Computed values

| compound | symmetry | functional | B0 [GPa] |
|---|---|---|---|
| Cu2AgZn | Pm | r²SCAN | 130 |
| HgBeZnTe3 | P3m1, #156 | PET-MAD-S 1.6 (machine-learned potential) | 46 |
| MgLa2InN | P4/mmm, #123 | HSE06 | 72 |
| IrCu3 | P6_3/mmc, #194 | MACE-MPA-0 (machine-learned potential) | 167 |